With r²SCAN+rVV10, we obtain for the etch step (*Ge)SiF3 + F2(g) → *GeF + SiF4(g) (F2 breaking the last Si-Ge back bond; once the site has reacted with 2 F2) on Si0.5Ge0.5(100) 2×1 with a single F bonded to each dimer atom (site with one Si atom initially bonded to three F (1.56, 1.59, 1.59 Å) and one Ge (2.36 Å), 1.22 nm² surface cell) (remark: one random arrangement of the alloy) a new Ge–F bond length in the product of 1.78 angstrom.

With r²SCAN+rVV10, we obtain for the etch step (*Ge)3GeH + HF(g) + NH3(g) → (*Ge)3GeF + H2(g) + NH3(g) (HF replacing H, with NH3 as the proton's relay) on slab of Ge(111) whose top-layer atoms are each capped with one H (computational cell spanning 1.25 nm² in the surface plane) a new Ge-F bond length in the product of 1.77 angstrom.